Compound; Symmetry; Theory; Result
MgPd2Sr2; C2/m; r²SCAN; "reflectance (450 nm) 45 %; reflectance (550 nm) 51 %; reflectance (633 nm) 58 %; reflectance (650 nm) 58 %"
AmCl6Fr2Rb; Fm-3m; HSE06; calculated least direct gap 3.20 eV
NTa3Ti3; Fd-3m; r²SCAN; "plasma frequency 2.04 eV; rms Fermi velocity 1.61 ×10⁵ m/s; resistivity times mean free path 21.5 ×10⁻¹⁶ Ω m²"
Na3Sc2Te6Y; C2/m; HSE06; "calculated least direct gap 2.32 eV; calculated band gap with spin-orbit coupling 1.22 eV; calculated least direct gap with spin-orbit coupling 2.00 eV"
Ca10Mg2Sr; Fmmm; r²SCAN; volume 41.8 Å³ per atom
Sr8Pd2Ga; Cm; r²SCAN; site moments (Ga) 0.22 μB
NiMnO(BO3); Pc; r2SCAN+U; "electrons per atom (filled shells, O 2p) 5.1; band centre from the valence band top (filled shells, O 2p) -4.44 eV"
Ga6Pt8Rh; R-3; r²SCAN; "interband ε2 (3 eV) 11; interband ε2 (5 eV) 7.5"